[DFT-PBE] Be2 Zr1 (space group P6/mmm): net magnetic moment = 0.00 μB/atom
[r2SCAN+rVV10] Br1 Ca2 O3 Ru1 (space group Cmcm): net magnetic moment = 0.00 μB/atom
[DFT-r2SCAN] Ni1 Os1 Re1 (space group Ama2): net magnetic moment = 0.00 μB/atom
[r2SCAN+U] Cr3 Ir4 O14 (space group Pnnm) (remark: the magnetic order is undecided): net magnetic moment = 0.00 μB/atom
[DFT-PBEsol] CeN (space group Fm-3m): net magnetic moment = 0.00 μB/atom
[DFT-r2SCAN] Cd1 Ge2 Y2 (space group P4/mbm): net magnetic moment = 0.00 μB/atom
[DFT-r2SCAN] Cs4 Pb9 (space group I4mm): net magnetic moment = 0.00 μB/atom
[HSEsol] Pd3 Rb2 S4 (space group Fmmm): net magnetic moment = 0.00 μB/atom
[DFT-r2SCAN] H1 La1 Mo1 N2 (space group P4/mmm): net magnetic moment = 0.00 μB/atom
[DFT-PBE] Ca1 La2 Ni1 O6 (space group P2₁/c): net magnetic moment = 0.00 μB/atom
[DFT-HSE06] Cs1 Na1 S1 (space group P4/nmm): net magnetic moment = 0.00 μB/atom
[DFT-r2SCAN] Gd2 N2 O2 Th1 (space group R3̄m): net magnetic moment = 0.00 μB/atom